Computed values

compound; case; method; remark; log10 of the defect's own diffusion coefficient in cm²/s at 300 °C (across [-110])
adsorbed Si atom on the mixed Si/W termination of C11b WSi₂(110); ideal cut; r²SCAN + transition-state theory with r²SCAN vibrations; "this method missed its lab check on pure metals' adatoms; this ideal face wouldn't be stable in equilibrium"; -7.9